According to r²SCAN-D4//ωB97X-D3(BJ), gaseous Ni(dmae)2 (name: bis(2-dimethylaminoethoxo)nickel) has an E_el(S = 1) − E_el(S = 0) of 0.23 eV.